Simulation summary

PW91 gives 2H delafossite CuGaO₂ a formation energy of -1.33 eV per atom.
PET-OMAD-S (machine-learned potential) predicts that tetragonal Ge₅As₃ (P4/mmm) (P4/mmm ordering, 58% unlike pairs) has a formation energy of 0.10 eV per atom.
DFT (PBEsol) gives trigonal ordered Cd₀.₇₅Hg₀.₂₅Se₀.₂₅S₀.₂₅Te₀.₅ (P3m1) a formation energy of -0.38 eV per atom.
DFT (PBE) gives τ-boride Hf₂Co₂₁B₆ a formation energy of -0.30 eV per atom.
DFT-LDA predicts that trigonal Cu₂ScGaO₄ (P3̄m1) (remark: doubtful: it includes the strain energy of another functional's geometry) has a formation energy of -2.09 eV per atom.
DFT (PBE) gives rhombohedral Cd₂TiSnO₆ (R3) (remark: doubtful: it includes the strain energy of another functional's geometry) a formation energy of -1.81 eV per atom.
SevenNet-l3i5 (machine-learned potential) gives cubic NaGe (Fd3̄m) a formation energy of -0.02 eV per atom.
DFT (PBEsol) gives orthorhombic Ti₄CrN₅ (Immm) a formation energy of -1.68 eV per atom.
DFT (PBEsol) predicts that orthorhombic HfWC₂ (Pmm2) (remark: doubtful: it includes the strain energy of another functional's geometry) has a formation energy of -0.10 eV per atom.
PET-OMAD-S (machine-learned potential) predicts that tetragonal ordered Sc₀.₂₅In₀.₂₅Al₀.₅N (I4̄) has a formation energy of -1.14 eV per atom.
r2SCAN meta-GGA gives InAl5As6 (P3m1) (remark: doubtful: it includes the strain energy of another functional's geometry) a formation energy of -0.57 eV per atom.
DFT (PBE) predicts that tetragonal GdYV₂O₈ (I4̄m2) has a formation energy of -3.03 eV per atom.